Calculated properties

[LAK with a full core hole on r2SCAN geometries] a-InGaZnO4 at a low density of 5.24 g/cm³, mean spectrum of 32 random O atoms, undefected, smeared by 1 eV, with the energy correction that puts the ZnO peak at its measured position (remark: such values missed their lab check; a learned potential made the glass): O K-edge absorption onset at a cross section of 0.25 Mb = 531.88 eV, intensity-weighted mean energy of the O K-edge absorption (528–548 eV) = 538.48 eV, position of the only O K-edge absorption peak = 534.3 eV